Computed values

Formula & Space group & System & Functional & Remark & Theoretical band-gap energy [eV] & lab value \\
\hline
Bi$_4$SSe$_5$ & Pm & - & PBE+D3(BJ) & - & 0.30 & - \\
(0001) beta-trisilicon tetranitride surface & P6$_3$/m & 4.4 Å thick film & PBE0@PBE & - & 3.41 & bulk Si3N4 (amorphous): band gap = 5.0 eV (approximate value) \\
hexagonal diplatinum silicide & - & - & LAK & - & 0.00 & - \\
Sn2Ge2SSe3 & Pm & sheet, 2 layers & HSE06@PBE & - & 1.18 & - \\
Mg2CdHg2S5 & I-4m2 & (100) surface, 8.2 Å film & HSEsol & doubtful: the cells may differ in a second way, such as a distortion that only some of them made, so their differences needn't come from the stated change & 2.40 & - \\
(111) cubic disilver oxide surface & - & 8.2 Å thick film & DFT-r2SCAN & - & 0.77 & bulk Ag2O (Pn-3m): band gap = 1.2 eV \\
Al$_6$As$_5$P & Cm & - & PBE0@PBE & - & 2.73 & - \\
HSi$_3$ & - & 2D form, H → Cl in the outermost H layer & DFT-PBE & - & 0.93 & - \\
As$_2$GaIn$_3$P$_2$ & Amm2 & - & GW (G0W0 from PBE) & - & 0.66 & - \\
ZnTiO2Cl2 & - & sheet & DFT-HSE06 & - & 3.49 & - \\
(10$\bar{1}$0) NiAs-type magnesium telluride surface & - & 11.0 Å thick film & DFT-PBE & - & 1.40 & bulk MgTe (phase not stated): band gap = 3.5 eV (approximate) \\
orthorhombic LaCeNi$_5$Cu$_5$ & #38 & - & DFT-r2SCAN & - & 0.00 & - \\